First-principles data

With r2SCAN, we obtain for the (001) surface of B₆Gd₂Re₃ [C2/c] (Gd-terminated, with B beneath) a work function of 2.7 eV.
With r2SCAN, we obtain for the (101̄0) surface of Fe2P-type GePt₂ (Pt-terminated, with Ge, Pt and GePt2 beneath) a work function of 5.0 eV.
With r2SCAN, we obtain for the (0001) surface of BaPd3Sn2 [P6mm] (ending in 3 Pd over Ba) a work function of 3.9 eV.
Calculations on the (101) surface of AuCaMg₄ [Pmma] (Mg-terminated, with Ca beneath) with r2SCAN yield a work function of 3.2 eV.
Calculations on the (0001) surface of AuGdSn [P6₃mc] (Gd-terminated, with Au beneath) with r2SCAN yield a work function of 2.2 eV.
With r2SCAN, we obtain for the (101̄0) surface of Cu₂GeLa₂Si [P6̄m2] (CuGe-terminated, with CuSi beneath) a work function of 4.5 eV.
Calculations on the (310) surface of La₅Te₄Zn [I4/m] (La5Te4Zn-terminated, with La5Te4Zn beneath) with r2SCAN+rVV10 yield a work function of 3.0 eV.
Calculations on the (111) surface of AgCr₂Te₄ [Fd3̄m] (Ag-terminated, with 3 Te beneath) with r2SCAN+rVV10 yield a work function of 5.6 eV.